{"compound": "gaseous GeMe3(NiPr2)⁺", "system": "doublet, cation of: (diisopropylamino)trimethylgermane", "method": "ωB97X-D3(BJ)", "distance between the central Ge atom and a coordinating C atom [Å]": 1.935, "Ge–N distance [Å]": 1.979, "min ∠C-Ge-C [deg]": 112, "max. bond angle C-Ge-C [deg]": 115, "C-Ge-N bond angle (min.) [deg]": 100, "largest ∠C–Ge–N [deg]": 113}